DFT results

PbBeO3 (R-3c) was studied in r2SCAN, where its calculated least direct gap equals 1.21 eV.
K2PtTe (Cmcm) was studied in HSE06, where its calculated least direct gap equals 0.74 eV.